amorphous InGaZnO4 of low density (5.53 g/cm³), Ga atom (bonded to 4 O; to 5 O without the defect; 2.44 Å from the defect) at an O vacancy holding one H (charge +1; as H on metal; the missing O was bonded to 3 Ga and 1 Zn; nearest metals Ga at 2.1 Å, Zn at 2.2 Å, Ga at 2.4 Å, Ga at 2.5 Å and Ga at 3.1 Å) by r²SCAN (remark: not checked against measurements; a learned potential made the glass; the structure isn't a minimum in HSE06; without the cell's charged background, about 0.2 eV higher per unit of positive charge; with the core hole its sign may differ) → initial-state Ga 1s binding-energy shift (relative to its element's mean in the defect-free film) 0.00 eV, initial-state Ga 1s binding-energy shift (relative to the same atom without the defect) 0.46 eV
non-crystalline Ga2O3, Ga atom (neighbours O at 1.85, 1.89 and 1.93 Å; H at 1.69 and 1.81 Å; nearest metal Ga at 3.15 Å; 1.57 Å from the defect) at an O vacancy holding two H (charge 0; as two H on metals; the missing O was bonded to 3 Ga; nearest metals Ga at 1.6 Å, Ga at 1.8 Å, Ga at 2.7 Å, Ga at 2.8 Å and Ga at 3.4 Å) by r²SCAN (remark: not checked against measurements; a learned potential made the glass; with the core hole its sign may differ) → initial-state Ga 1s binding-energy shift (relative to its element's mean in the defect-free film) 0.34 eV, initial-state Ga 1s binding-energy shift (relative to the same atom without the defect) 0.43 eV
amorphous InGaZnO_x (In/Ga/Zn molar ratio 1/3/2), Ga atom (bonded to 4 O and 1 H; to 5 O without the defect; 1.89 Å from the defect) at an O vacancy holding one H (charge -1; as H on metal; the missing O was bonded to 1 In and 2 Ga; nearest metals Ga at 1.8 Å, Ga at 2.0 Å, Ga at 2.8 Å, In at 3.0 Å and Zn at 3.3 Å) by r²SCAN (remark: not checked against measurements; a learned potential made the glass; metals trap two of the electrons, and in HSE06 such forms are almost never as stable as charge +1; includes a lasting rearrangement of the glass; without the cell's charged background, about 0.2 eV higher per unit of positive charge; with the core hole its sign may differ) → initial-state Ga 1s binding-energy shift (relative to its element's mean in the defect-free film) 0.26 eV, initial-state Ga 1s binding-energy shift (relative to the same atom without the defect) 0.24 eV
amorphous gallium zinc oxide with an atomic Ga:Zn ratio of 2:1, Ga atom (bonded to 4 O; 3.65 Å from the defect) at interstitial H (charge -1; as H on metal; nearest metals Ga at 1.6 Å, Zn at 1.8 Å, Ga at 2.9 Å, Ga at 3.2 Å and Zn at 3.2 Å) by r²SCAN (remark: not checked against measurements; a learned potential made the glass; usually not the lowest form at this charge; includes a lasting rearrangement of the glass; without the cell's charged background, about 0.2 eV higher per unit of positive charge; with the core hole its sign may differ) → initial-state Ga 1s binding-energy shift (relative to its element's mean in the defect-free film) 0.04 eV, initial-state Ga 1s binding-energy shift (relative to the same atom without the defect) 0.13 eV